Computed values

At the DD-r2SCAN level, Mo on In's site next to a vacancy of In in bixbyite In2O3 (Ia-3) (on the In site with 6 O neighbours at a mean 2.19 Å and the In site with 6 O neighbours at a mean 2.19 Å, net spin 1 μB at charge +3 and 0 μB at charge +2) (remark: one charge is never the lowest (negative U); such barriers missed their lab check, and real ones can be far lower) shows a Marcus barrier for electron capture in charge state +3 of 0.00 eV.